Calculated properties

sodium pentasulfide (Na2S5) (space group #32) by DFT-r2SCAN => splitting of the top two valence bands 0.00 eV
potassium lithium yttrium oxide KLiY2O4 (space group #63) by DFT-r2SCAN => splitting of the top two valence bands 0.00 eV